At the rev-vdW-DF2 level, solid Mn(C10H27Si3)(C9H21Si2) (C10H27Si3 has SMILES C[Si](C)(C)[C-]([Si](C)(C)C)[Si](C)(C)C, C9H21Si2 has SMILES C[Si](C)(C)C=C[CH-][Si](C)(C)C) (molecular crystal, space group P-1, 2 formula units per primitive cell) (remark: this method missed its lab check on differences between like compounds) shows a zero-point energy difference (gas − solid) of -2.6 kJ mol⁻¹.
According to rev-vdW-DF2, solid Cd(C6H12N2)(Me)2 (C6H12N2 has SMILES C1CN2CCN1CC2) (orthorhombic molecular crystal, Pnma (No. 62), Z = 4) (remark: this method missed its lab check on differences between like compounds) has a zero-point energy difference (gas − solid) of -2.7 kJ mol⁻¹.